Simulation summary

[r2SCANh+SOC] LaAu5F8 in I-4m2: volume = 18.5 Å³/atom
[PBEsol] tetragonal V4CoZn in No. 123: volume = 12.5 Å³/atom